DFT results

delta-CsPbI3 (Pnma), (010) surface, 4.8 Å film by MACE-MPA-0 (machine-learned potential) → surface energy γ 0.1 J m-2
Co1 Ru1 (P4/mmm, #123) by DFT (LDA) (remark: doubtful) → magnetic moment per atom 0.0 Bohr magnetons per atom
rock-salt SrO (Fm3̄m, #225), neutral missing Sr atom (v_Sr), 32-atom cell, O-rich by MACE-MPA-0+D3(BJ) (machine-learned potential) → formation energy E_f 0.8 eV
Hf1 Ni4 Y1 (F4̄3m, #216) by DFT-PBE → density ρ 9.498 g/cm^3, ⟨dNN⟩ 2.630 Å, cell parameter a 7.055 Å, mean Hf–neighbor distance (16 nearest neighbors) 2.956 Å, mean Y–neighbor distance (16 nearest neighbors) 2.958 Å